trigonal Ti₂TaMo₃ [P3m1], neutral Ti_Ta defect, 36-atom cell, from the pure elements
functional: DFT (PBEsol)
formation energy: 0.07 eV

tetragonal ordered TiTa₀.₅Nb₀.₅Co₆ [P4/mmm]
functional: DFT (r2SCAN)
N(E) within ~0.4 eV of E_F: 0.994 states/eV per atom

rhombohedral ordered Ga₀.₂₅Al₀.₇₅P₀.₂₅Sb₀.₇₅ [R3m], (112̄0) surface plane, 10.6 Å film
functional: DFT (PBEsol)
calculated minimum vertical band gap: 0.832 eV

hexagonal CmCl₃ [P6₃/m]
functional: MS0
magnetic moment: 1.75 Bohr magnetons per atom

tetragonal FeIn₂Se₄ (iron indium selenide) [I4̄2m], (101) surface plane, 10.3 Å film
functional: DFT (r2SCAN)
surface energy: 0.47 J m-2

hexagonal Hf₅Ge₃N [P6₃/mcm]
functional: hybrid DFT (HSE06)
N(E) within ~0.4 eV of E_F: 0.297 states/eV per atom

monoclinic ordered Cs₀.₂Rb₀.₈F [C2/m], (010) surface plane, 6.0 Å film
functional: hybrid DFT (HSE06)
mean NN distance: 2.786 Å
slab thickness between the outermost nuclei: 4.199 Å
minimum distance between any two atoms: 2.761 Å

rutile vanadium dioxide [P4₂/mnm], Cd_V defect, 1 in 8
functional: DFT (r2SCAN)
N(E) within ~0.4 eV of E_F: 0.233 states/eV per atom
spin polarization near the Fermi level: 96.22 %
net μ_spin per cell: 5 μB
largest on-site spin moment: 1.349 μB

orthorhombic RuGa₂ [Fddd], (001) surface plane, 13.0 Å film
functional: HSEsol
remark: doubtful
WF: 4.36 eV

tetragonal Ni₅SnSe₂ [I4/mmm], isolated sheet, 2 layers
functional: r²SCAN+rVV10
energy of cleavage: 0.50 J m-2

monoclinic TaMo₃Se₄Te₄ [Cm], neutral Te_Mo defect (site 3 of 3), 24-atom cell, from the pure elements
functional: DFT (r2SCAN)
remark: doubtful: it includes the strain energy of another functional's geometry
formation energy: 3.74 eV

rhombohedral Ge₃Te₄ [R3̄m], Pb_Ge defect (site 1 of 2), 1 in 12
functional: hybrid DFT (HSE06)
remark: doubtful: it includes the strain energy of another functional's geometry
ΔE_sub: -0.14 eV